Computed values

According to PBEsol, Mo-site Ir at an edge dislocation with b ∥ ⟨100⟩ in Mo in Im-3m (b = ⟨100⟩, line direction ⟨011⟩, slip plane (011), defect spacing of 8.9 Å along the line) has a dNN(Ir) in the bulk of 2.75 Å and a Löwdin atomic charge on Ir (bulk) of 0.23 e.

According to r2SCAN, an extra Ir atom in amorphous SiO2 of low density (charge +1, mean over cells' lowest sites) (remark: this method missed its lab check; the glass is a bond-switching model) has a nearest-neighbor distance of Ir of 1.96 Å.